{"compound": "Zn5Cd3O8", "space_group": "P3m1", "method": "r2SCAN+rVV10", "volume [Å³/atom]": 13.2}